InAu4Sr in #216, point defect K_Sr, dopant: K, 25%
functional: DFT (r2SCAN)
remark: doubtful: two programs disagree under PBEsol
refractive index at 193 nm: 1.266

2H-carborundum, point defect S_C, 1 of 18 replaced
functional: TPSS
remark: doubtful
refractive index at 193 nm: 3.591